RPBE ΔSCF on r2SCAN+rVV10 geometries predicts that a Cl atom (in Cl3Ta; bonded to Ta) of reacted TaCl5 (split into Cl3Ta (on Ni and Si) and 2 × Cl (on Si)) on bare Pnma-NiSi(010) (shortest cell edge along b) (coverage 0.89 per nm²) (remark: its lab check passed, but had no case like this; the thin slab distorts; the surface is metastable, as it has a lower form; other products may be lower) has a core-level Cl 2p3/2 binding energy (from the Fermi level, calibrated to one measured line) of 198.79 eV. RPBE ΔSCF on r2SCAN+rVV10 geometries gives a Cl atom (in Cl3Ti; bonded to Ti) of reacted TiCl4 (split into Cl3Ti (on O and Ru) and Cl (on Ru)) on Ru(0001)-(2×2) with 0.25 ML of O in hcp sites (coverage 0.99 per nm²) (remark: its lab check passed, but had no case like this; other products may be lower) a core-level Cl 2p3/2 binding energy (from the Fermi level, calibrated to one measured line) of 198.14 eV. r2SCAN ΔSCF on r2SCAN+rVV10 geometries predicts that a Cl atom (bonded to Al, and to Al of the surface) of intact adsorbed AlCl3 on a-Al₂O₃ (7.2 F/nm²) (coverage 0.90 per nm²) (remark: its lab check passed, but had no case like this; one small patch, and a learned potential made the glass; the surface is metastable, as it has a lower form; a bond of the surface opens) has a core-level Cl 2p3/2 binding energy (from the vacuum level of the adsorbate-free surface, calibrated to one measured line) of 206.15 eV. r2SCAN ΔSCF on r2SCAN+rVV10 geometries predicts that a Cl atom (bonded to 2 Zn of the surface) of the adsorbed product of the step HfCl4 → HfCl3* + Cl* on clean (10-10) surface of wurtzite ZnO (coverage 0.75 per nm²) (remark: its lab check passed, but had no case like this; the product may have lower forms) has a core-level Cl 2p3/2 binding energy (from the vacuum level of the adsorbate-free surface, calibrated to one measured line) of 203.55 eV. RPBE ΔSCF on r2SCAN+rVV10 geometries gives a Cl atom (bonded to Mo, and to Al of the surface; one of 4 alike) of intact adsorbed MoCl5 on clean NiAl(110) (coverage 1.08 per nm²) (remark: its lab check passed, but had no case like this; may be in another magnetic state) a core-level Cl 2p3/2 binding energy (from the Fermi level, calibrated to one measured line) of 198.07 eV. PBEsol ΔSCF on r2SCAN+rVV10 geometries predicts that a Cl atom (in Cl3OW; bonded to W, and to Ru of the surface) of reacted WOCl4 (split into Cl3OW (on Al and Ru) and Cl (on Al and Ru)) on bare RuAl(110) (coverage 1.00 per nm²) (remark: its lab check passed, but had no case like this; other products may be lower) has a core-level Cl 2p3/2 binding energy (from the Fermi level, calibrated to one measured line) of 199.20 eV. PBEsol ΔSCF on r2SCAN+rVV10 geometries predicts that a Cl atom (bonded to Mo) of intact adsorbed MoO2Cl2 on am-InGaZnO₄ with a surface OH concentration of 6.9 per nm² (coverage 0.86 per nm²) (remark: its lab check passed, but had no case like this; one small patch, and a learned potential made the glass; the surface is metastable, as it has a lower form; partly dissociated, with a bond stretched by over 18%; at best metastable, as a reacted form is lower; a bond of the surface opens) has a core-level Cl 2p3/2 binding energy (from the vacuum level of the adsorbate-free surface, calibrated to one measured line) of 203.47 eV. r2SCAN ΔSCF on r2SCAN+rVV10 geometries gives a Cl atom (in C3H7Cl2Si; bonded to Si; one of 2 alike) of reacted Si(nPr)Cl3 (split into C3H7Cl2Si (on O) and Cl (on Mo)) on Mo(110)-(2×1) with 0.5 ML of O in threefold hollow sites (coverage 0.89 per nm²) (remark: its lab check passed, but had no case like this; other products may be lower) a core-level Cl 2p3/2 binding energy (from the Fermi level, calibrated to one measured line) of 200.10 eV. PBEsol ΔSCF on r2SCAN+rVV10 geometries predicts that a Cl atom (in ClF, which has no bond to the surface; bonded to F) of reacted ClF3 (split into ClF (with no bond to the surface), CH3F (with CH3 from the slab, with no bond to the surface) and F (on Si)) on non-crystalline SiO₂ carrying 4.1 Si-CH₃ terminations per nm² of surface (coverage 0.69 per nm²) (remark: its lab check passed, but had no case like this; one small patch, and a learned potential made the glass; other products may be lower; less sure, as electrons probably drifted into a level that the hole pulls down; a charge-transfer final state, so the main line may lie higher) has a core-level Cl 2p3/2 binding energy (from the vacuum level of the adsorbate-free surface, calibrated to one measured line) of 206.35 eV. HSE06 ΔSCF on r2SCAN+rVV10 geometries predicts that a Cl atom (bonded to P; one of 3 alike) of gaseous phosphorus trichloride (PCl3) (isolated molecule) has a core-level Cl 2p3/2 binding energy (from the vacuum level, calibrated to one measured line) of 206.40 eV and a core-level Cl 2p3/2 binding-energy shift (relative to Cl bonded to H in gaseous HCl) of -0.99 eV. r2SCAN ΔSCF on r2SCAN+rVV10 geometries gives a Cl atom (in Cl3Sn; bonded to Sn; one of 3 alike) of reacted SnCl4 (split into Cl3Sn (on Si) and Cl (on Si)) on H-covered Si(100)-p(2×1) with all dimers doubly occupied (one H per dimer Si) (coverage 0.85 per nm²) (remark: its lab check passed, but had no case like this; other products may be lower) a core-level Cl 2p3/2 binding energy (from the vacuum level of the adsorbate-free surface, calibrated to one measured line) of 203.35 eV. r2SCAN ΔSCF on r2SCAN+rVV10 geometries predicts that a Cl atom (in Cl4Ta; bonded to Ta, and to Ir of the surface; Cl-Ta 2.79 Å, Cl-surface Ir 2.37 Å) of reacted TaCl5 (split into Cl4Ta (on Ir and O) and Cl (on Ir)) on 0.25 ML O(fcc)/Ir(111)-(2×2) (coverage 0.98 per nm²) (remark: its lab check passed, but had no case like this; other products may be lower) has a core-level Cl 2p3/2 binding energy (from the Fermi level, calibrated to one measured line) of 197.55 eV. PBEsol ΔSCF on r2SCAN+rVV10 geometries gives a Cl atom (in Cl3MoO; bonded to Mo, and to Cu of the surface; one of 2 alike) of the adsorbed product of the step MoOCl4 → MoOCl3* + Cl* on clean Cu(111) surface (coverage 1.14 per nm²) (remark: its lab check passed, but had no case like this; may be in another magnetic state; the product may have lower forms) a core-level Cl 2p3/2 binding energy (from the Fermi level, calibrated to one measured line) of 198.36 eV. RPBE ΔSCF on r2SCAN+rVV10 geometries predicts that a Cl atom (bonded to Al, and to Ti of the surface) of intact adsorbed AlMe2Cl on pristine C54 TiSi₂(001) (coverage 0.64 per nm²) (remark: its lab check passed, but had no case like this; the thin slab distorts; the surface is metastable, as it has a lower form; at best metastable, as a reacted form is lower) has a core-level Cl 2p3/2 binding energy (from the Fermi level, calibrated to one measured line) of 199.40 eV. r2SCAN ΔSCF on r2SCAN+rVV10 geometries gives a Cl atom (in Cl4H5HfN3Ta; bonded to Ta; Cl-Ta 2.42 Å; one of 3 alike) of the adsorbed product of the step Hf-N-H* + TaCl5 → Hf-N-TaCl4* + HCl (earlier: HfCl4 binds at N-H and loses Cl as HCl, then NH3 replaces the grafted group's Cl with NH2, releasing HCl (three times)) on β-Si₃N₄(0001) surface with 6.0 NH₂ and 6.0 NH groups per nm² (coverage 0.67 per nm²) (remark: its lab check passed, but had no case like this; the product may have lower forms) a core-level Cl 2p3/2 binding energy (from the vacuum level of the adsorbate-free surface, calibrated to one measured line) of 201.97 eV. PBEsol ΔSCF on r2SCAN+rVV10 geometries predicts that a Cl atom (bonded to Hf, and to Zr of the surface; one of 2 alike) of intact adsorbed HfCl4 on hydroxylated m-ZrO₂(-111) at a bridging OH coverage of 4.5 nm⁻² (coverage 0.75 per nm²) (remark: its lab check passed, but had no case like this; a bond of the surface opens) has a core-level Cl 2p3/2 binding energy (from the vacuum level of the adsorbate-free surface, calibrated to one measured line) of 203.56 eV.